{"formula": "TlBiCl6", "sg": "No. 149", "xc": "rVV10", "harmonic average of the effective mass of holes over crystal directions [m0]": 1.173, "Voigt–Reuss–Hill shear modulus [GPa]": 5.07, "modulus of elasticity (Hill average) [GPa]": 13.32, "single-crystal elastic constant C11 [GPa]": 24.48, "single-crystal elastic constant C12 [GPa]": 12.35}
{"formula": "KNaMgTe2", "sg": "No. 119", "xc": "DFT-PBEsol", "harmonic average of the effective mass of holes over crystal directions [m0]": 0.676, "single-crystal elastic constant C11 [GPa]": 36.61, "single-crystal elastic constant C12 [GPa]": 9.41, "single-crystal elastic constant C13 [GPa]": 8.38, "single-crystal elastic constant C33 [GPa]": 32.62}
{"formula": "RbLiMgO2", "sg": "No. 12", "xc": "DFT-PBEsol", "remark": "doubtful", "harmonic average of the effective mass of holes over crystal directions [m0]": 3.005}
{"formula": "LaBiO2I2", "sg": "No. 99", "xc": "r2SCAN-L", "harmonic average of the effective mass of holes over crystal directions [m0]": 0.800}
{"formula": "CdBeZn2S4", "sg": "No. 156", "xc": "DFT (LDA)", "harmonic average of the effective mass of holes over crystal directions [m0]": 0.539}
{"formula": "MgCdHgSe3", "sg": "No. 8", "xc": "DFT (r2SCAN)", "harmonic average of the effective mass of holes over crystal directions [m0]": 0.279, "Voigt–Reuss–Hill shear modulus [GPa]": 15.49, "modulus of elasticity (Hill average) [GPa]": 42.16, "Poisson's ratio (Hill)": 0.361, "polycrystalline longitudinal elastic wave velocity v_l [km/s]": 3.552}
{"formula": "LaBr2Cl", "sg": "Cmcm", "xc": "DFT (r2SCAN)", "harmonic average of the effective mass of holes over crystal directions [m0]": 0.869, "Voigt–Reuss–Hill shear modulus [GPa]": 9.21, "modulus of elasticity (Hill average) [GPa]": 23.76, "highest phonon frequency at q = 0 for the cell used in the calculation [1/cm]": 220.8, "Poisson's ratio (Hill)": 0.290, "polycrystalline longitudinal elastic wave velocity v_l [km/s]": 2.647}
{"formula": "ZrSn3SSe7", "sg": "No. 156", "xc": "SCAN", "harmonic average of the effective mass of holes over crystal directions [m0]": 0.315}